Relaxed structures from a DFT study of a Si dangling bond (backed by one Ge, one O and one Si) near the interface of HfO2/SiO2 on Si0.5Ge0.5(001) strained to Si

They can include metastable forms and reference structures, such as a clean host or a free molecule. Learned potentials proposed many of the starting structures, and made any amorphous part.

A reaction's end (Ge40H5Hf33O130Si82, charge +1), relaxed in r2SCAN:
290
Lattice="10.8885 0 0 0 10.8885 0 1.0953 -0.3708 38.3968" pbc="T T T"
O 2.84 2.745 0.005
O 8.304 8.123 0.054
Si 9.456 9.267 0.141
Si 4.029 3.856 0.162
Si 1.964 7.048 0.243
Si 4.028 9.432 0.225
Si 1.588 1.735 0.266
Si 7.207 6.962 0.344
Si 7.481 1.804 0.426
Si 9.112 3.614 0.434
Si 0.196 8.102 1.438
Si 2.825 0.088 1.492
Si 5.64 2.744 1.541
Ge 5.595 8.22 1.528
Si 8.471 0.04 1.57
Si 3.022 5.484 1.577
Ge 0.066 2.792 1.673
Si 8.302 5.406 1.679
Si 4.246 1.377 2.907
Si 9.754 6.786 2.935
Ge 1.533 9.512 2.882
Ge 7.008 9.598 2.939
Ge 1.544 4.193 2.975
Ge 4.311 6.837 3.028
Ge 9.744 1.316 3.107
Ge 6.921 4.085 3.062
Si 5.575 0.02 4.34
Si 2.908 2.741 4.301
Si 8.376 8.167 4.291
Si 8.35 2.731 4.415
Si 0.162 5.487 4.405
Si 2.915 8.221 4.352
Ge 0.25 10.835 4.448
Ge 5.627 5.481 4.494
Ge 1.606 1.408 5.8
Ge 6.97 1.354 5.756
Ge 4.181 4.088 5.795
Si 9.714 4.095 5.786
Ge 1.562 6.844 5.754
Ge 7.059 6.873 5.821
Ge 9.666 9.501 5.786
Si 4.264 9.55 5.771
Si 2.946 0.02 7.187
Si 8.345 0.022 7.167
Ge 5.609 2.736 7.179
Si 11.049 2.731 7.179
Si 8.389 5.449 7.191
Si 2.892 5.501 7.189
Si 5.608 8.196 7.184
Ge 11.066 8.163 7.207
Ge 4.26 1.383 8.627
Si 9.688 1.365 8.56
Ge 1.546 4.112 8.564
Ge 6.992 4.113 8.594
Si 4.265 6.817 8.573
Ge 9.691 6.806 8.641
Ge 7.013 9.542 8.578
Ge 1.561 9.563 8.595
Ge 5.671 0.028 10.028
Si 10.997 -0.01 9.955
Si 8.336 2.7 9.964
Si 2.938 2.813 9.986
Ge 11.075 5.441 10.049
Si 5.588 5.455 9.98
Si 2.942 8.181 9.965
Si 8.351 8.2 10.024
Ge 1.542 1.374 11.229
Si 4.295 4.122 11.436
Ge 9.618 4.072 11.4
Ge 6.959 6.811 11.376
Ge 1.587 6.861 11.411
Ge 4.293 9.525 11.403
Si 9.679 9.55 11.43
Ge 7.028 1.395 11.492
Si 2.916 0.091 12.642
Ge 11.037 2.64 12.698
Si 2.983 5.531 12.804
Si 8.276 5.459 12.803
Si 11.06 8.205 12.784
Si 8.335 -0.046 12.902
Si 5.611 2.749 12.869
Ge 5.662 8.177 12.899
Ge 1.588 4.06 13.992
Ge 1.611 9.617 14.042
Si 9.668 6.843 14.12
Si 4.241 1.313 14.152
Ge 9.738 1.286 14.252
Ge 6.942 4.12 14.318
Ge 4.207 6.887 14.375
Ge 7.022 9.534 14.466
Si 10.847 5.181 15.217
Si 2.646 2.504 15.381
Si 0.539 0.202 15.516
Si 8.675 2.962 15.486
Si 3.267 8.798 15.525
Si 5.052 10.446 15.52
Si 5.832 5.778 15.658
Si 8.244 7.835 15.743
O 1.557 1.414 15.933
O 9.792 4.115 15.926
O 7.06 6.772 16.089
H 0.686 5.84 16.386
O 3.099 3.299 16.73
H 5.292 0.04 16.911
O 8.194 2.206 16.853
O 11.211 10.29 16.941
O 2.497 8.687 17.008
O 5.117 5.445 17.083
O 8.968 8.023 17.243
H 10.78 5.904 17.381
Si 1.323 9.407 17.879
O 6.508 3.589 18.218
Si 7.865 2.726 18.346
Si 2.66 3.341 18.284
O 10.241 5.914 18.258
O 1.116 3.938 18.414
Si 5.339 4.675 18.475
Si 9.814 7.59 18.54
O 11.259 8.27 18.559
O 9.248 3.501 18.817
O 2.732 1.869 18.906
O 3.859 4.199 18.974
Si 10.58 4.384 19.055
O 1.997 10.259 19.066
O 7.46 1.531 19.319
O 5.968 5.593 19.646
Si 2.115 0.761 19.897
O 9.039 7.657 19.953
O 0.617 1.306 20.246
O 6.705 10.073 20.309
Si 7.567 0.547 20.592
O 10.737 4.793 20.569
O 9.172 0.273 20.72
O 2.98 0.581 21.234
Si 6.42 5.2 21.159
Si 10.415 1.04 21.391
O 7.866 4.534 21.398
Si 9.239 7.984 21.565
Hf 6.026 8.818 21.663
O 5.322 4.161 21.78
O 6.432 6.677 21.85
O 10.431 8.941 21.844
O 7.135 1.195 21.994
O 3.289 5.755 21.993
O 10.057 2.431 22.215
Hf 9.726 4.458 22.219
O 4.176 8.231 22.175
O 9.355 6.584 22.417
O 7.91 8.59 22.371
O 2.894 3.139 22.511
Si 3.925 4.368 22.537
O 1.583 7.689 22.476
O 11.026 0.268 22.676
Si 3.052 7.188 22.694
O 5.415 10.291 22.917
Hf 3.194 1.038 23.156
Hf 0.723 9.226 23.443
O 11.327 4.815 23.476
O 2.604 9.95 23.618
Hf 7.614 6.66 23.685
Hf 6.617 0.854 23.889
O 4.95 1.972 23.929
O 1.609 1.808 24.053
O 6.51 5.027 24.147
O 3.871 4.612 24.188
Hf 10.464 1.527 24.318
O 8.443 1.993 24.335
O 8.897 4.866 24.268
O 3.389 7.221 24.367
O 5.915 7.639 24.363
Hf 1.878 3.825 24.513
Hf 4.463 9.207 24.473
O 11.498 7.827 24.981
Hf 10.467 6.035 25.077
O 8.774 7.46 25.125
O 10.668 10.588 25.069
O 6.249 10.156 25.232
Hf 5.074 5.934 25.317
O 3.744 0.341 25.373
Hf 7.529 3.611 25.352
O 11.034 3.077 25.591
O 1.419 5.483 25.796
O 6.623 1.678 25.887
Hf 4.581 2.203 26.072
O 2.751 3.003 26.225
O 5.618 4.017 26.248
Hf 2.19 7.319 26.346
O 3.75 8.777 26.365
O 6.738 6.27 26.644
O 3.794 6.031 26.835
O 9.827 5.993 26.943
O 8.629 9.77 26.858
Hf 6.842 -0.251 27.108
Hf 8.331 7.59 27.128
Hf 10.548 10.414 27.131
O 1.483 0.773 27.17
O 8.032 3.76 27.234
O 1.311 9.115 27.198
Hf 3.043 10.473 27.243
O 9.952 1.451 27.353
Hf 0.97 2.711 27.5
O 4.727 0.872 27.677
O 6.529 8.802 27.888
Hf 6.545 4.916 28.225
O 1.98 6.903 28.4
O 10.005 7.947 28.352
O 7.301 1.131 28.526
O 10.422 3.912 28.531
O 2.279 3.786 28.644
Hf 8.91 2.491 28.712
O 4.944 3.651 28.759
Hf 3.409 5.468 28.824
O 8.055 6.177 28.875
Hf 9.987 5.85 29.092
O 5.259 6.376 29.174
O 2.796 9.726 29.196
O 10.651 10.333 29.205
Hf 0.865 8.509 29.315
Hf 5.635 1.88 29.543
O 0.957 1.864 29.665
O 7.334 3.472 29.73
Hf 5.798 8.318 29.724
O 5.446 10.477 29.982
O 3.763 1.505 30.218
O 11.103 6.932 30.442
Hf 2.388 2.964 30.531
O 9.314 1.883 30.601
O 2.942 5.106 30.705
O 7.414 8.193 30.698
Hf 3.644 10.361 30.849
Hf 10.932 0.488 30.919
O 9.567 4.672 31.057
O 4.429 8.464 31.21
O 0.943 9.359 31.218
O 5.878 2.512 31.564
Hf 7.96 3.246 31.729
O 1.978 0.859 31.922
O 1.082 3.688 31.971
Si 10.604 4.504 32.277
Si 7.739 8.397 32.268
O 3.526 3.376 32.398
O 7.101 4.929 32.4
O 9.2 7.835 32.533
Hf 11.191 7.868 32.48
O 9.907 0.092 32.602
O 2.421 7.211 32.586
O 7.49 9.947 32.63
Si 4.859 2.601 32.842
Hf 2.542 5.183 32.789
O 7.828 1.7 32.946
O 11.262 5.811 32.949
O 3.24 9.836 33.016
O 6.523 7.588 33.082
Si 8.431 0.242 33.244
O 4.292 1.113 33.201
Si 2.777 0.475 33.312
O 4.747 5.94 33.264
Hf 4.082 7.95 33.289
O 9.778 3.58 33.367
Si 6.398 5.935 33.417
O 5.462 3.321 34.175
O 11.218 8.722 34.266
O 1.948 0.775 34.627
O 2.461 5.194 34.746
O 7.205 5.835 34.831
O 8.281 0.062 34.866
Si 10 3.429 35.034
O 3.44 7.609 35.142
O 11.524 2.875 35.377
O 3.503 2.54 35.646
O 8.799 2.51 35.566
O 9.667 4.913 35.564
O 9.279 7.465 35.571
Si 5.13 2.797 35.702
Si 10.776 8.136 35.697
O 6.209 1.563 35.832
Si 1.974 1.952 35.754
Si 8.514 6.051 35.784
Si 2.462 6.447 35.767
Si 7.822 1.24 35.873
O 11.844 6.975 36.054
O 10.836 9.213 36.944
O 5.462 3.792 36.954
O 1.882 1.252 37.213
O 2.886 5.876 37.231
O 7.912 5.951 37.289
O 8.156 0.78 37.375
H 5.73 9.61 37.38
H 10.684 3.66 37.498
O 4 7.944 38.208

A reaction's end (Ge40H5Hf33O130Si82, charge +1), relaxed in r2SCAN:
290
Lattice="10.8885 0 0 0 10.8885 0 1.0953 -0.3708 38.3968" pbc="T T T"
O 2.847 2.742 0.004
O 8.311 8.119 0.055
Si 9.462 9.265 0.144
Si 4.035 3.854 0.162
Si 1.97 7.046 0.244
Si 4.035 9.43 0.225
Si 1.595 1.733 0.266
Si 7.214 6.96 0.346
Si 7.486 1.802 0.427
Si 9.118 3.611 0.434
Si 0.203 8.099 1.44
Si 2.832 0.085 1.492
Si 5.646 2.743 1.541
Ge 5.601 8.218 1.528
Si 8.476 0.038 1.571
Si 3.027 5.481 1.578
Ge 0.072 2.789 1.673
Si 8.309 5.404 1.68
Si 4.252 1.374 2.907
Si 9.761 6.783 2.937
Ge 1.541 9.51 2.883
Ge 7.014 9.595 2.94
Ge 1.55 4.189 2.975
Ge 4.318 6.835 3.028
Ge 9.751 1.313 3.107
Ge 6.928 4.082 3.063
Si 5.582 0.018 4.341
Si 2.914 2.738 4.301
Si 8.383 8.164 4.291
Si 8.357 2.728 4.416
Si 0.17 5.483 4.406
Si 2.922 8.218 4.353
Ge 0.257 10.833 4.448
Ge 5.634 5.479 4.494
Ge 1.613 1.405 5.8
Ge 6.978 1.351 5.756
Ge 4.187 4.085 5.794
Si 9.721 4.091 5.787
Ge 1.571 6.84 5.755
Ge 7.066 6.87 5.821
Si 4.271 9.546 5.772
Ge 9.673 9.498 5.785
Si 2.952 0.016 7.186
Si 8.353 0.019 7.168
Ge 5.615 2.733 7.177
Si 11.057 2.727 7.181
Si 8.395 5.446 7.191
Si 2.902 5.498 7.191
Si 5.616 8.193 7.186
Ge 11.072 8.158 7.205
Ge 4.268 1.38 8.624
Si 9.696 1.361 8.563
Ge 1.554 4.109 8.564
Ge 6.997 4.11 8.593
Si 4.276 6.814 8.579
Ge 9.698 6.802 8.64
Ge 7.022 9.538 8.579
Ge 1.566 9.556 8.592
Ge 5.678 0.026 10.025
Si 11.004 -0.021 9.955
Si 8.341 2.7 9.962
Si 2.947 2.81 9.983
Ge 11.083 5.439 10.048
Si 5.602 5.453 9.989
Si 2.947 8.176 9.964
Si 8.36 8.195 10.026
Ge 1.552 1.365 11.22
Si 4.301 4.118 11.438
Ge 9.623 4.072 11.398
Ge 6.979 6.806 11.39
Ge 1.592 6.858 11.414
Ge 4.302 9.519 11.396
Si 9.686 9.539 11.435
Ge 7.035 1.392 11.489
Si 2.927 0.088 12.634
Ge 11.037 2.626 12.678
Si 2.982 5.522 12.806
Si 8.309 5.464 12.824
Si 11.067 8.196 12.796
Si 8.334 -0.054 12.897
Si 5.624 2.751 12.868
Ge 5.665 8.174 12.897
Ge 1.557 4.061 13.973
Ge 1.623 9.618 14.037
Si 4.253 1.309 14.145
Ge 9.743 1.278 14.237
Si 9.693 6.848 14.17
Ge 6.959 4.122 14.316
Ge 4.205 6.886 14.372
Ge 7.022 9.529 14.461
Si 2.634 2.498 15.335
Si 10.865 5.176 15.279
Si 0.542 0.198 15.507
Si 8.684 2.948 15.478
Si 3.265 8.796 15.531
Si 5.054 10.442 15.52
Si 5.842 5.785 15.645
Si 8.244 7.856 15.763
O 1.557 1.417 15.933
O 9.811 4.078 15.948
O 7.061 6.78 16.087
H 0.753 5.755 16.444
O 3.083 3.317 16.7
O 8.174 2.171 16.826
H 5.295 0.04 16.91
O 11.2 10.284 16.922
O 2.488 8.682 17.008
O 5.12 5.445 17.072
O 8.929 8.108 17.247
H 1.077 4.748 17.419
Si 1.291 9.383 17.87
Si 2.705 3.354 18.25
O 6.47 3.538 18.188
O 1.087 4.154 18.235
Si 7.833 2.683 18.316
O 9.997 5.943 18.344
Si 5.362 4.676 18.456
Si 9.774 7.56 18.521
O 11.237 8.246 18.541
O 9.204 3.464 18.796
O 2.56 1.943 18.925
O 3.867 4.205 18.963
Si 10.377 4.539 19.026
O 1.972 10.277 19.035
O 7.441 1.492 19.296
O 6 5.57 19.63
Si 2.03 0.755 19.9
O 8.999 7.794 19.943
O 11.416 1.262 20.245
O 6.648 10.08 20.33
O 10.796 4.652 20.54
Si 7.508 0.554 20.607
O 9.101 0.264 20.801
O 2.93 0.609 21.214
Si 6.438 5.191 21.153
Si 10.362 1.032 21.429
O 7.886 4.524 21.381
Si 9.222 8.019 21.548
Hf 6.014 8.807 21.678
O 5.326 4.164 21.77
O 6.436 6.669 21.835
O 10.421 8.954 21.883
O 7.05 1.246 21.979
O 3.289 5.758 21.991
Hf 9.751 4.467 22.208
O 4.161 8.231 22.168
O 10.037 2.432 22.252
O 9.344 6.588 22.363
O 7.898 8.598 22.393
O 2.898 3.146 22.507
Si 3.932 4.373 22.535
O 1.572 7.684 22.491
O 11.014 0.276 22.701
Si 3.043 7.187 22.698
O 5.393 10.297 22.922
Hf 3.185 1.039 23.146
O 11.342 4.83 23.467
Hf 0.716 9.227 23.462
O 2.602 9.956 23.613
Hf 7.628 6.667 23.669
Hf 6.6 0.86 23.885
O 4.931 1.977 23.936
O 1.61 1.813 24.056
O 6.52 5.034 24.14
O 3.878 4.618 24.185
Hf 10.461 1.53 24.34
O 8.436 1.976 24.34
O 8.909 4.864 24.253
O 5.917 7.645 24.343
O 3.39 7.225 24.37
Hf 1.885 3.829 24.511
Hf 4.457 9.213 24.478
O 11.499 7.823 24.997
Hf 10.473 6.028 25.086
O 8.782 7.454 25.119
O 10.679 10.586 25.084
O 6.245 10.158 25.232
Hf 7.53 3.611 25.342
Hf 5.082 5.941 25.311
O 3.739 0.341 25.381
O 11.035 3.094 25.591
O 1.427 5.482 25.799
O 6.614 1.682 25.884
Hf 4.579 2.206 26.077
O 2.751 3.01 26.226
O 5.624 4.023 26.239
Hf 2.196 7.319 26.351
O 3.752 8.778 26.372
O 6.741 6.277 26.64
O 3.803 6.032 26.833
O 9.829 5.991 26.947
O 8.631 9.769 26.855
Hf 6.843 -0.252 27.105
Hf 8.336 7.591 27.125
Hf 10.549 10.412 27.14
O 1.485 0.777 27.178
O 8.035 3.761 27.224
O 1.316 9.118 27.205
Hf 3.044 10.475 27.249
O 9.953 1.454 27.343
Hf 0.973 2.716 27.501
O 4.73 0.872 27.68
O 6.534 8.803 27.888
Hf 6.548 4.916 28.216
O 1.987 6.904 28.404
O 10.009 7.949 28.351
O 7.305 1.131 28.521
O 10.423 3.913 28.531
O 2.283 3.787 28.646
Hf 8.912 2.491 28.708
O 4.948 3.648 28.747
Hf 3.415 5.468 28.823
O 8.056 6.179 28.871
Hf 9.987 5.851 29.095
O 5.265 6.374 29.173
O 2.799 9.727 29.204
O 10.652 10.335 29.21
Hf 0.869 8.51 29.319
Hf 5.639 1.88 29.539
O 0.958 1.868 29.667
O 7.338 3.475 29.724
Hf 5.804 8.316 29.724
O 5.454 10.478 29.982
O 3.768 1.506 30.217
O 11.106 6.932 30.443
Hf 2.391 2.964 30.533
O 9.314 1.884 30.598
O 2.952 5.104 30.705
O 7.419 8.191 30.699
Hf 10.935 0.491 30.923
Hf 3.654 10.362 30.852
O 9.57 4.675 31.057
O 4.436 8.464 31.21
O 0.941 9.36 31.222
O 5.88 2.517 31.561
Hf 7.962 3.248 31.726
O 1.982 0.86 31.922
O 1.085 3.691 31.97
Si 10.607 4.506 32.279
Si 7.743 8.398 32.27
O 3.527 3.374 32.401
O 7.106 4.93 32.399
O 9.204 7.836 32.536
Hf 11.195 7.868 32.484
O 9.91 0.098 32.604
O 2.425 7.211 32.585
O 7.494 9.948 32.628
Si 4.863 2.602 32.841
Hf 2.546 5.183 32.789
O 7.828 1.702 32.944
O 11.265 5.811 32.95
O 3.244 9.836 33.015
O 6.528 7.589 33.084
Si 8.433 0.244 33.244
O 4.299 1.111 33.197
Si 2.783 0.475 33.312
O 4.752 5.94 33.265
Hf 4.086 7.949 33.29
O 9.782 3.579 33.367
Si 6.403 5.935 33.418
O 5.467 3.32 34.174
O 11.223 8.723 34.268
O 1.954 0.774 34.627
O 2.466 5.194 34.746
O 7.211 5.835 34.831
O 8.282 0.063 34.865
Si 10.004 3.428 35.034
O 3.444 7.609 35.142
O 11.529 2.873 35.377
O 3.508 2.54 35.645
O 8.803 2.509 35.566
O 9.673 4.913 35.564
O 9.284 7.464 35.572
Si 5.135 2.797 35.702
Si 10.781 8.136 35.7
O 6.213 1.564 35.833
Si 1.979 1.952 35.754
Si 8.519 6.05 35.785
Si 2.467 6.446 35.768
Si 7.826 1.24 35.874
O 11.849 6.974 36.054
O 10.841 9.212 36.947
O 5.467 3.793 36.954
O 1.888 1.251 37.212
O 2.891 5.874 37.231
O 7.917 5.949 37.29
O 8.161 0.779 37.375
H 5.737 9.608 37.38
H 10.689 3.657 37.497
O 4.008 7.941 38.208

A reaction's end (Ge40H5Hf33O130Si82, charge +1), relaxed in r2SCAN:
290
Lattice="10.8885 0 0 0 10.8885 0 1.0953 -0.3708 38.3968" pbc="T T T"
O 2.837 2.747 0.024
O 8.3 8.125 0.071
Si 9.456 9.266 0.139
Si 4.028 3.856 0.163
Si 1.963 7.046 0.238
Si 4.026 9.435 0.232
Si 1.584 1.736 0.269
Si 7.205 6.961 0.345
Si 7.48 1.804 0.423
Si 9.111 3.615 0.438
Si 0.194 8.098 1.439
Si 2.821 0.089 1.499
Si 5.639 2.742 1.543
Ge 5.592 8.219 1.532
Si 8.47 0.04 1.57
Si 3.019 5.484 1.579
Ge 0.062 2.792 1.68
Si 8.298 5.405 1.686
Si 4.243 1.378 2.912
Si 9.751 6.786 2.941
Ge 1.528 9.51 2.885
Ge 7.005 9.599 2.942
Ge 1.541 4.196 2.981
Ge 4.305 6.838 3.032
Ge 9.738 1.315 3.112
Ge 6.916 4.083 3.067
Si 5.572 0.02 4.346
Si 2.903 2.742 4.306
Si 8.372 8.167 4.296
Si 8.343 2.729 4.421
Si 0.158 5.488 4.415
Si 2.911 8.222 4.358
Ge 5.62 5.48 4.497
Ge 0.243 10.833 4.452
Ge 1.599 1.406 5.803
Ge 6.964 1.353 5.767
Ge 4.175 4.088 5.802
Si 9.707 4.092 5.792
Ge 1.56 6.849 5.767
Ge 7.053 6.871 5.824
Si 4.259 9.55 5.778
Ge 9.661 9.5 5.793
Si 2.939 0.021 7.193
Si 8.339 0.019 7.177
Ge 5.601 2.736 7.189
Si 11.041 2.726 7.185
Si 8.38 5.445 7.196
Si 2.889 5.5 7.199
Si 5.603 8.193 7.189
Ge 11.062 8.169 7.221
Ge 4.25 1.384 8.637
Si 9.682 1.362 8.572
Ge 1.535 4.11 8.567
Ge 6.985 4.112 8.607
Si 4.265 6.816 8.586
Ge 9.685 6.8 8.643
Ge 7.006 9.536 8.587
Ge 1.557 9.572 8.613
Ge 5.66 0.024 10.032
Si 10.99 -0.001 9.981
Si 8.326 2.693 9.975
Si 2.925 2.82 9.992
Si 5.586 5.454 10
Si 2.938 8.18 9.975
Si 8.349 8.19 10.028
Ge 11.066 5.436 10.057
Ge 1.539 1.393 11.26
Si 4.274 4.125 11.445
Ge 9.608 4.069 11.413
Ge 6.964 6.814 11.401
Ge 1.58 6.854 11.417
Ge 4.288 9.521 11.412
Si 9.674 9.533 11.436
Ge 7.016 1.386 11.498
Si 2.907 0.083 12.651
Ge 11.002 2.641 12.745
Si 8.267 5.431 12.837
Si 2.982 5.554 12.826
Si 11.067 8.199 12.797
Si 8.319 -0.073 12.896
Si 5.587 2.744 12.86
Ge 5.661 8.182 12.914
Ge 1.626 4.064 14.052
Ge 1.607 9.614 14.058
Si 4.238 1.301 14.15
Si 9.646 6.886 14.159
Ge 9.713 1.237 14.263
Ge 6.894 4.104 14.329
Ge 4.208 6.906 14.394
Ge 7.025 9.524 14.487
Si 10.697 5.056 15.062
Si 2.657 2.46 15.415
Si 0.521 0.176 15.543
Si 8.57 2.862 15.477
Si 3.273 8.821 15.543
Si 5.064 10.456 15.529
Si 5.811 5.775 15.682
O 9.718 4.034 15.841
Si 8.227 7.842 15.809
O 1.532 1.401 15.929
O 7.051 6.757 16.094
O 3.131 3.254 16.741
H 2.33 5.85 16.707
H 5.298 0.06 16.916
O 8.122 2.133 16.852
O 2.525 8.752 17.02
O 11.196 10.276 16.958
O 5.085 5.446 17.091
H 1.983 6.31 17.177
O 8.961 8.057 17.256
Si 1.306 9.388 17.908
O 6.479 3.576 18.172
O 10.156 5.881 18.182
Si 7.844 2.724 18.344
Si 2.624 3.331 18.289
O 1.088 3.907 18.346
Si 5.313 4.655 18.479
Si 9.853 7.454 18.495
O 11.281 8.209 18.523
O 9.236 3.484 18.738
O 2.723 1.852 18.897
Si 10.539 4.467 18.926
O 3.83 4.19 18.974
O 1.967 10.246 19.095
O 7.424 1.553 19.34
O 5.962 5.566 19.638
Si 2.105 0.759 19.906
O 9.074 7.656 19.922
O 0.616 1.314 20.251
O 6.697 10.081 20.309
O 10.733 4.743 20.489
Si 7.56 0.554 20.598
O 9.167 0.288 20.708
O 2.983 0.584 21.235
Si 6.427 5.188 21.152
Si 10.409 1.048 21.388
O 7.876 4.532 21.386
Si 9.259 7.977 21.52
Hf 6.039 8.814 21.659
O 5.33 4.149 21.776
O 6.429 6.667 21.835
O 10.438 8.944 21.836
O 7.139 1.194 22.005
O 3.304 5.756 21.985
Hf 9.767 4.475 22.147
O 10.054 2.432 22.225
O 4.183 8.235 22.175
O 7.924 8.572 22.34
O 9.378 6.582 22.394
O 2.898 3.142 22.509
Si 3.934 4.367 22.533
O 1.591 7.688 22.469
O 11.021 0.271 22.67
Si 3.059 7.187 22.686
O 5.425 10.288 22.917
Hf 3.197 1.038 23.156
Hf 0.723 9.227 23.43
O 11.338 4.816 23.454
O 2.608 9.951 23.615
Hf 7.632 6.65 23.654
Hf 6.618 0.852 23.894
O 4.953 1.975 23.931
O 1.611 1.809 24.05
O 6.515 5.027 24.138
O 3.878 4.613 24.184
Hf 10.462 1.536 24.301
O 8.442 1.987 24.343
O 8.904 4.867 24.256
O 5.926 7.636 24.343
O 3.395 7.22 24.361
Hf 1.882 3.828 24.5
Hf 4.47 9.2 24.46
O 11.5 7.828 24.97
Hf 10.47 6.032 25.057
O 8.774 7.458 25.108
O 10.671 10.597 25.063
O 6.25 10.151 25.235
Hf 7.542 3.617 25.336
Hf 5.084 5.939 25.305
O 3.747 0.346 25.371
O 11.036 3.084 25.582
O 1.422 5.484 25.783
O 6.623 1.677 25.892
Hf 4.587 2.211 26.07
O 2.753 3.008 26.22
O 5.628 4.024 26.244
Hf 2.191 7.32 26.332
O 3.752 8.777 26.356
O 6.739 6.278 26.641
O 3.798 6.032 26.826
O 9.83 5.996 26.929
O 8.634 9.771 26.851
Hf 6.848 -0.249 27.104
Hf 8.336 7.59 27.109
Hf 10.553 10.419 27.117
O 1.488 0.777 27.17
O 8.035 3.762 27.227
O 1.314 9.118 27.189
Hf 3.049 10.475 27.23
O 9.957 1.455 27.352
Hf 0.972 2.715 27.484
O 4.727 0.876 27.678
O 6.534 8.805 27.887
Hf 6.546 4.916 28.211
O 10.009 7.946 28.343
O 1.976 6.9 28.39
O 7.304 1.131 28.528
O 10.426 3.915 28.526
O 2.28 3.787 28.64
Hf 8.912 2.496 28.703
O 4.944 3.649 28.751
Hf 3.409 5.471 28.811
O 8.059 6.175 28.866
Hf 9.991 5.856 29.076
O 5.259 6.377 29.169
O 2.801 9.721 29.187
O 10.654 10.334 29.199
Hf 0.868 8.513 29.303
Hf 5.635 1.879 29.535
O 0.959 1.867 29.668
O 7.333 3.473 29.727
Hf 5.801 8.317 29.717
O 5.444 10.475 29.98
O 3.766 1.505 30.222
O 11.102 6.939 30.44
Hf 2.391 2.967 30.524
O 9.313 1.885 30.597
O 2.945 5.111 30.699
O 7.415 8.192 30.698
Hf 3.641 10.358 30.84
Hf 10.933 0.491 30.91
O 9.568 4.671 31.058
O 4.433 8.463 31.21
O 0.953 9.363 31.212
O 5.882 2.511 31.564
Hf 7.962 3.247 31.718
O 1.979 0.861 31.924
O 1.087 3.694 31.969
Si 10.608 4.506 32.275
Si 7.741 8.402 32.266
O 3.53 3.381 32.395
O 7.107 4.929 32.404
O 9.202 7.843 32.536
Hf 11.194 7.871 32.467
O 9.911 0.092 32.599
O 2.423 7.215 32.584
O 7.49 9.952 32.63
Si 4.862 2.605 32.84
Hf 2.544 5.187 32.777
O 11.264 5.815 32.945
O 7.836 1.707 32.95
O 3.247 9.84 33.018
O 6.529 7.591 33.085
Si 8.436 0.246 33.239
O 4.293 1.122 33.215
Si 2.781 0.477 33.311
O 4.752 5.944 33.264
Hf 4.086 7.953 33.28
O 9.791 3.582 33.373
Si 6.402 5.938 33.416
O 5.462 3.326 34.177
O 11.224 8.717 34.264
O 1.953 0.776 34.63
O 2.463 5.195 34.742
O 7.208 5.838 34.834
O 8.287 0.064 34.865
Si 10.006 3.431 35.033
O 3.446 7.612 35.142
O 11.528 2.876 35.391
O 8.808 2.512 35.575
O 9.671 4.913 35.574
O 9.284 7.464 35.581
O 3.507 2.54 35.662
Si 5.133 2.798 35.7
Si 10.783 8.133 35.693
O 6.215 1.568 35.836
Si 1.977 1.952 35.755
Si 8.517 6.051 35.783
Si 2.469 6.448 35.759
Si 7.828 1.242 35.868
O 11.852 6.977 36.064
O 10.836 9.21 36.947
O 5.463 3.79 36.96
O 1.882 1.252 37.218
O 2.894 5.877 37.228
O 7.913 5.951 37.293
O 8.157 0.781 37.375
H 5.73 9.617 37.39
H 10.69 3.67 37.508
O 3.997 7.948 38.219
